Simulation summary

We ran LDA on WIn6O12 (R-3) (biaxial ε_∥ = +4.5%, (0001) plane) and found that its CBM effective mass is 0.24 m_0.

When ordered Ga0.8Al0.2P (R3m) is calculated with LDA, the CBM effective mass is 0.39 m_0.

We ran r2SCAN on In2AlBZrO6 (R3m) and found that its CBM effective mass is 0.93 m_0.

When ZrCaNa2O4 (P-1) is calculated with PBE (remark: doubtful), the CBM effective mass is 1.41 m_0.

When ordered Ge1.5Si1.5N4 (C2) (uniaxial [001] strain of -1.2%) is calculated with LDA, the CBM effective mass is 0.45 m_0.

We ran GLLB-SC on ordered Mo0.5W0.5O3 (P4mm) (uniaxial [110] strain of -3.6%) (remark: doubtful: the cells may differ in a second way, such as a distortion that only some of them made, so their differences needn't come from the stated change) and found that its CBM effective mass is 0.39 m_0.

When Li3PS4 (I-42m) (-0.75% biaxial strain in the (110) plane) is calculated with GLLB-SC, the CBM effective mass is 1.33 m_0.

We ran PBE on KF (Fm-3m) (at a pressure of 2.5 GPa) and found that its CBM effective mass is 0.54 m_0.

We ran r2SCAN on Al3NPAs (Imm2) and found that its CBM effective mass is 0.22 m_0.

When ZrPbO2Se (P4mm) (biaxial ε_∥ = +2%, (100) plane) is calculated with AM05, the CBM effective mass is 0.53 m_0.

When ordered MoSe0.5Te1.5 (P3m1) (biaxial ε_∥ = +1.5%, (0001) plane) is calculated with LDA (remark: doubtful), the CBM effective mass is 0.79 m_0.

As measured, unstrained SiC (α, P63mc) has an electron mass of 0.6 m_e (averaged effective mass). When 8H-SiC (P63mc) (+1.5% biaxial strain in the (0001) plane, other dimensions held) is calculated with PBE+D3(BJ), the CBM effective mass is 0.38 m_0.